Simulation summary

r2SCAN+rVV10 run on cubic LiBr(100)/tetragonal CaMoO4(101), lattice match 3 finished: work of separation per unit area = 0.451 J/m2, d_min (film–substrate) = 1.92 Å, interface dipole potential = 0.714 eV